Computed values

Q: What does harmonic transition-state theory on optB88-vdW//rev-vdW-DF2 give for the reaction Ir(EtCp)(chd)* → Ir(cyclo[CH2CHCHCHCHCH])(EtCp)* + H* on Ir(211) precovered with 1.6 (EtCp) per nm² (1.82 nm² cell, chd: 1,3-cyclohexadiene) (remark: the same calculation in rev-vdW-DF2 missed its lab check on clean surfaces' barriers; an adsorbate's ring lies on the surface, and has nearly left its metal; may be too fast, as any rise to the separated fragments isn't counted)?
A: The log10 of the forward rate constant in s⁻¹ at 200 °C is 9.1, the log10 of the forward rate constant in s⁻¹ at 300 °C is 9.8 and the log10 of the forward rate constant in s⁻¹ at 400 °C is 10.3.

Task: estimate the harmonic transition-state theory on r2SCAN+rVV10//rev-vdW-DF2 result for the reaction Ru(C2H5)Cp(CO)2* → RuCp(CO)2* + C2H5* on Ru(10-15) precovered with 8.9 NH per nm² (1.69 nm² cell) (remark: the same calculation in rev-vdW-DF2 missed its lab check on clean surfaces' barriers; may be too fast, as any rise to the separated fragments isn't counted).
Answer: log10 of the forward rate constant in s⁻¹ at 200 °C -4.4, log10 of the forward rate constant in s⁻¹ at 300 °C -1.4, log10 of the forward rate constant in s⁻¹ at 400 °C 0.8 and decadic logarithm of the reactive sticking coefficient at 300 °C in the absence of blocking by the layer -3.6

Q: What does harmonic transition-state theory on r2SCAN+rVV10//rev-vdW-DF2 give for loss of SiH3 from adsorbed Si3H8, giving SiH3SiH2* and SiH3*, on Si-terminated CoSi2(111) already carrying 1.8 PF3 per nm² (1.12 nm² cell) (remark: the same calculation in rev-vdW-DF2 missed its lab check on clean surfaces' barriers)?
A: The log10 of the forward rate constant in s⁻¹ at 200 °C is 2.8, the log10 of the forward rate constant in s⁻¹ at 300 °C is 4.3, the log10 of the forward rate constant in s⁻¹ at 400 °C is 5.3 and the decadic logarithm of the reactive sticking coefficient at 300 °C in the absence of blocking by the layer is -7.5.

Q: What does harmonic transition-state theory on optB88-vdW//rev-vdW-DF2 give for acac_ad + H2O2_ad → Hacac_ad + OOH_ad on the (0001) surface of Co (Hacac: acetylacetone (enol), acac: acetylacetonate) (remark: the same calculation in rev-vdW-DF2 missed its lab check on barriers; only an estimate, as no saddle converged; a reactant or product has no intact minimum; further bonds break past the saddle)?
A: The log10 of the forward rate constant in s⁻¹ at 200 °C, per site at unit coverages is 5.5, the log10 of the forward rate constant in s⁻¹ at 300 °C, per site at unit coverages is 6.5 and the log10 of the forward rate constant in s⁻¹ at 400 °C, per site at unit coverages is 7.3.

Task: estimate the harmonic transition-state theory on RPBE//rev-vdW-DF2 result for H2O* + Cl* → HCl* + OH* on Al/Cu-terminated η2-CuAl(001) (b < c < a setting) (remark: a lower minimum lies just before the saddle).
Answer: log10 of the forward rate constant in s⁻¹ at 200 °C, per site at unit coverages 5.0, log10 of the forward rate constant in s⁻¹ at 300 °C, per site at unit coverages 6.5 and log10 of the forward rate constant in s⁻¹ at 400 °C, per site at unit coverages 7.6

Task: estimate the harmonic transition-state theory on rev-vdW-DF2 result for the reaction HCOOH* → COOH* + H* on Rh(211) precovered with 5.6 Cl per nm² (1.07 nm² cell) (remark: this method missed its lab check on clean surfaces' barriers; the barrier may be too high, as the path starts above the reactants' lowest state).
Answer: log10 of the forward rate constant in s⁻¹ at 200 °C 6.5, log10 of the forward rate constant in s⁻¹ at 300 °C 7.4 and log10 of the forward rate constant in s⁻¹ at 400 °C 8.1

Q: What does harmonic transition-state theory on optB88-vdW//rev-vdW-DF2 give for the reaction MoCp(CO)2(NO)* → Mo(CO)2(NO)* + (Cp)* on Mo(321) precovered with 6.6 CO per nm² (1.67 nm² cell) (remark: the same calculation in rev-vdW-DF2 missed its lab check on clean surfaces' barriers; the layer rearranges into a higher form than its reference, and a lower one may exist; only an estimate, as no saddle converged; may be too fast, as any rise to the separated fragments isn't counted)?
A: The log10 of the forward rate constant in s⁻¹ at 200 °C is -24.0, the log10 of the forward rate constant in s⁻¹ at 300 °C is -17.4, the log10 of the forward rate constant in s⁻¹ at 400 °C is -12.7 and the decadic logarithm of the reactive sticking coefficient at 300 °C in the absence of blocking by the layer is 0.0.

Q: What does harmonic transition-state theory on optB88-vdW//rev-vdW-DF2 give for the reaction WCl5* → WCl4* + Cl* on Si-terminated tetragonal WSi2(112) precovered with 4.8 CH3 per nm² (1.24 nm² cell) (remark: the same calculation in rev-vdW-DF2 missed its lab check on clean surfaces' barriers; an adsorbed state may be short-lived; the surface itself rearranges; the layer rearranges into a higher form than its reference, and a lower one may exist; getting through the layer probably has a higher barrier; may be too fast, as any rise to the separated fragments isn't counted)?
A: The log10 of the forward rate constant in s⁻¹ at 200 °C is 4.0, the log10 of the forward rate constant in s⁻¹ at 300 °C is 5.4 and the log10 of the forward rate constant in s⁻¹ at 400 °C is 6.3.

Q: What does harmonic transition-state theory on rev-vdW-DF2 give for the elementary step Al(N(CH3)2)(Cp)* → Al(Cp)* + N(CH3)2* on the Al/Co termination of CoAl(110) (remark: this method missed its lab check on barriers; an adsorbate's ring lies on the surface, and has nearly left its metal)?
A: The log10 of the forward rate constant in s⁻¹ at 200 °C is 0.6, the log10 of the forward rate constant in s⁻¹ at 300 °C is 2.9 and the log10 of the forward rate constant in s⁻¹ at 400 °C is 4.5.

Q: What does harmonic transition-state theory on r2SCAN+rVV10//rev-vdW-DF2 give for the reaction Ni(acac)2* → Ni(CH3C(O)CHC(CH2)O)(acac)* + H* on Ni/Si-terminated NiSi(111) precovered with 3.9 I per nm² (1.54 nm² cell, acac: acetylacetonate) (remark: the same calculation in rev-vdW-DF2 missed its lab check on clean surfaces' barriers; may be too fast, as any rise to the separated fragments isn't counted)?
A: The log10 of the forward rate constant in s⁻¹ at 200 °C is -1.6, the log10 of the forward rate constant in s⁻¹ at 300 °C is 1.0, the log10 of the forward rate constant in s⁻¹ at 400 °C is 2.9 and the decadic logarithm of the reactive sticking coefficient at 300 °C in the absence of blocking by the layer is -0.4.

Task: estimate the harmonic transition-state theory on rev-vdW-DF2 result for the surface reaction AlH3_ads → AlH2_ads + H_ads on RuAl(110), Al/Ru termination (remark: this method missed its lab check on barriers).
Answer: log10 of the forward rate constant in s⁻¹ at 200 °C 12.3, log10 of the forward rate constant in s⁻¹ at 300 °C 12.5, log10 of the forward rate constant in s⁻¹ at 400 °C 12.6 and log10 of the reactive sticking coefficient at 300 °C 0.0

Task: estimate the harmonic transition-state theory on rev-vdW-DF2 result for the dissociation of adsorbed SiBr3Cl into adsorbed SiBr3 and Cl on Mo/Si-terminated tetragonal MoSi2(110) (remark: this method missed its lab check on barriers; the barrier may be too low, as DFT didn't follow the whole path).
Answer: log10 of the forward rate constant in s⁻¹ at 200 °C 8.2, log10 of the forward rate constant in s⁻¹ at 300 °C 9.0, log10 of the forward rate constant in s⁻¹ at 400 °C 9.5, log10 kb (s⁻¹ per site, unit coverages) at 300 °C 4.7 and log10 of the reactive sticking coefficient at 300 °C 0.0

Q: What does harmonic transition-state theory on rev-vdW-DF2 give for the elementary step CHC* → C2* + H* on D0₂₃-type ZrAl3(110) with Al termination (remark: this method missed its lab check on barriers)?
A: The log10 of the forward rate constant in s⁻¹ at 200 °C is 5.0, the log10 of the forward rate constant in s⁻¹ at 300 °C is 6.5, the log10 of the forward rate constant in s⁻¹ at 400 °C is 7.5 and the log10 kb (s⁻¹ per site, unit coverages) at 300 °C is 8.3.

Q: What does harmonic transition-state theory on r2SCAN+rVV10//rev-vdW-DF2 give for the reaction Ni(CH3N(CH3)CH2CHN(CH3)CH3)Cl2* → NiCl2* + CH3N(CH3)CH2CHN(CH3)CH3* on Ni-terminated δ-Ni2Si(100) (axes b < a < c) (remark: the same calculation in rev-vdW-DF2 missed its lab check on barriers)?
A: The log10 of the forward rate constant in s⁻¹ at 200 °C is 11.0, the log10 of the forward rate constant in s⁻¹ at 300 °C is 11.3, the log10 of the forward rate constant in s⁻¹ at 400 °C is 11.5 and the log10 kb (s⁻¹ per site, unit coverages) at 300 °C is 7.3.

Q: What does harmonic transition-state theory on RPBE//rev-vdW-DF2 give for the reaction HfCp(NH)Cl3* → Hf(HCl)CpNCl2* on Hf/N-terminated HfN(100) (remark: probably too high; no saddle, and the path may rise further)?
A: The log10 of the forward rate constant in s⁻¹ at 200 °C is -17.8, the log10 of the forward rate constant in s⁻¹ at 300 °C is -12.2 and the log10 of the forward rate constant in s⁻¹ at 400 °C is -8.3.

Task: estimate the harmonic transition-state theory on optB88-vdW//rev-vdW-DF2 result for the SiHBr3* → SiHBr2* + Br* step on ZrSi2(021) with Si termination and axes c < a < b (remark: the same calculation in rev-vdW-DF2 missed its lab check on barriers; the saddle is mainly another motion than the bond's breaking).
Answer: log10 of the forward rate constant in s⁻¹ at 200 °C 10.5, log10 of the forward rate constant in s⁻¹ at 300 °C 10.8, log10 of the forward rate constant in s⁻¹ at 400 °C 11.0, log10 kb (s⁻¹ per site, unit coverages) at 300 °C -3.3 and log10 of the reactive sticking coefficient at 300 °C -1.0

Q: What does harmonic transition-state theory on rev-vdW-DF2 give for the reaction Ni(CH3CH(CH2)NCHCHNCH(CH3)CH3)* → Ni* + CH3CH(CH2)NCHCHNCH(CH3)CH3* on Al-terminated NiAl(100) (remark: this method missed its lab check on barriers)?
A: The log10 of the forward rate constant in s⁻¹ at 200 °C is 2.1, the log10 of the forward rate constant in s⁻¹ at 300 °C is 4.0, the log10 of the forward rate constant in s⁻¹ at 400 °C is 5.3 and the log10 kb (s⁻¹ per site, unit coverages) at 300 °C is 2.0.

Task: estimate the harmonic transition-state theory on RPBE//rev-vdW-DF2 result for SiCl4(ad) → SiCl3(ad) + Cl(ad) on Co/Si-terminated CoSi(100) precovered with CH2CHCH2 at 3.4 × 10¹⁴ cm⁻² (1.17 nm² cell) (remark: the layer rearranges into a higher form than its reference, and a lower one may exist; may be too fast, as any rise to the separated fragments isn't counted; the reactant is unbound in this method, so this means little).
Answer: log10 of the forward rate constant in s⁻¹ at 200 °C -8.0, log10 of the forward rate constant in s⁻¹ at 300 °C -4.4 and log10 of the forward rate constant in s⁻¹ at 400 °C -1.8

Task: estimate the harmonic transition-state theory on optB88-vdW//rev-vdW-DF2 result for the AlH2* → AlH* + H* step on a θ-CuAl2(101) slab with mixed Al/Cu termination (remark: the same calculation in rev-vdW-DF2 missed its lab check on barriers).
Answer: log10 of the forward rate constant in s⁻¹ at 200 °C 9.3, log10 of the forward rate constant in s⁻¹ at 300 °C 10.0, log10 of the forward rate constant in s⁻¹ at 400 °C 10.4 and log10 kb (s⁻¹ per site, unit coverages) at 300 °C 9.5

Q: What does harmonic transition-state theory on RPBE//rev-vdW-DF2 give for the surface reaction SiHCl3(a) → SiCl3(a) + H(a) on the Si termination of TaSi2(10-12) in the presence of 7.9 preadsorbed Si atoms per nm² (1.53 nm² cell) (remark: the reactant is unbound in this method, so this means little)?
A: The log10 of the forward rate constant in s⁻¹ at 200 °C is 1.4, the log10 of the forward rate constant in s⁻¹ at 300 °C is 3.2 and the log10 of the forward rate constant in s⁻¹ at 400 °C is 4.5.

Task: estimate the harmonic transition-state theory on optB88-vdW//rev-vdW-DF2 result for Ti(C6H6)2(NH3)(a) → Ti(C6H6)2(a) + NH3(a), TiN(100), N/Ti termination (remark: the same calculation in rev-vdW-DF2 missed its lab check on barriers).
Answer: log10 of the forward rate constant in s⁻¹ at 200 °C 11.2, log10 of the forward rate constant in s⁻¹ at 300 °C 11.4, log10 of the forward rate constant in s⁻¹ at 400 °C 11.6 and log10 kb (s⁻¹ per site, unit coverages) at 300 °C 3.4

Q: What does harmonic transition-state theory on rev-vdW-DF2 give for the surface step MoBr4* + H* → MoBr3* + HBr* on the Si-terminated Mo3Si(110) surface carrying 14.8 preadsorbed H per nm² (1.35 nm² cell) (remark: this method missed its lab check on clean surfaces' barriers; the layer rearranges into a higher form than its reference, and a lower one may exist; an adsorbed state may be short-lived; the barrier may be too high, as the path starts above the reactants' lowest state; may be too fast, as any rise to the separated fragments isn't counted)?
A: The log10 of the forward rate constant in s⁻¹ at 200 °C, per site at unit coverages is -7.8, the log10 of the forward rate constant in s⁻¹ at 300 °C, per site at unit coverages is -4.1 and the log10 of the forward rate constant in s⁻¹ at 400 °C, per site at unit coverages is -1.5.

Task: estimate the harmonic transition-state theory on RPBE//rev-vdW-DF2 result for the surface reaction Al(CH2CHCH2)(CH3)2_ads → Al(CH3)2_ads + CH2CHCH2_ads on Ni2Al3(10-11), Al termination.
Answer: log10 of the forward rate constant in s⁻¹ at 200 °C 12.9, log10 of the forward rate constant in s⁻¹ at 300 °C 13.0, log10 of the forward rate constant in s⁻¹ at 400 °C 13.1, log10 kb (s⁻¹ per site, unit coverages) at 300 °C 8.7 and log10 of the reactive sticking coefficient at 300 °C 0.0

Task: estimate the harmonic transition-state theory on rev-vdW-DF2 result for CHC(a) → CH(a) + C(a), Ti5Si3(0001), Si/Ti termination (remark: this method missed its lab check on barriers; the program warned about an electronic state).
Answer: log10 of the forward rate constant in s⁻¹ at 200 °C -6.7, log10 of the forward rate constant in s⁻¹ at 300 °C -3.1 and log10 of the forward rate constant in s⁻¹ at 400 °C -0.6

Q: What does harmonic transition-state theory on RPBE//rev-vdW-DF2 give for the reaction Pt(CH3)(cod)* → Pt(cod)* + CH3* on Pt(111) (cod: 1,5-cyclooctadiene)?
A: The log10 of the forward rate constant in s⁻¹ at 200 °C is 10.1, the log10 of the forward rate constant in s⁻¹ at 300 °C is 10.7, the log10 of the forward rate constant in s⁻¹ at 400 °C is 11.1 and the log10 kb (s⁻¹ per site, unit coverages) at 300 °C is -2.2.

Task: estimate the harmonic transition-state theory on RPBE//rev-vdW-DF2 result for the reaction of adsorbed Zn(C2H5)2 with adsorbed WCl6 to form adsorbed Zn(C2H5)2Cl and WCl5 on W(110) (remark: only an estimate, as no saddle converged).
Answer: log10 of the forward rate constant in s⁻¹ at 200 °C, per site at unit coverages 3.5, log10 of the forward rate constant in s⁻¹ at 300 °C, per site at unit coverages 5.0 and log10 of the forward rate constant in s⁻¹ at 400 °C, per site at unit coverages 6.1

Task: estimate the harmonic transition-state theory on rev-vdW-DF2 result for the reaction Ti(CH3)Cl3* → Ti(CH3)Cl2* + Cl* on Al-terminated γ-TiAl(110) precovered with 8.8 Cl per nm² (1.37 nm² cell) (remark: this method missed its lab check on clean surfaces' barriers; the surface itself rearranges; the layer rearranges into a lower form than its reference; an adsorbed state may be short-lived; counts from the reactant's rearranged layer; the top may be too high, as its layer is in a higher form than the reactant's; the search may have missed a lower arrangement of the layer; may include a further rebuilding of the surface; the layer is metastable; only an estimate, as no saddle converged; may be too fast, as any rise to the separated fragments isn't counted).
Answer: log10 of the forward rate constant in s⁻¹ at 200 °C -18.4, log10 of the forward rate constant in s⁻¹ at 300 °C -13.5 and log10 of the forward rate constant in s⁻¹ at 400 °C -10.0

Q: What does harmonic transition-state theory on r2SCAN+rVV10//rev-vdW-DF2 give for the bond-breaking step CHCHCHC* → C2H2* + CHC* on C54-TiSi2(131) (a < b < c) terminated in Si/Ti (remark: the same calculation in rev-vdW-DF2 missed its lab check on barriers)?
A: The log10 of the forward rate constant in s⁻¹ at 200 °C is -6.5, the log10 of the forward rate constant in s⁻¹ at 300 °C is -3.0, the log10 of the forward rate constant in s⁻¹ at 400 °C is -0.5 and the log10 kb (s⁻¹ per site, unit coverages) at 300 °C is 0.2.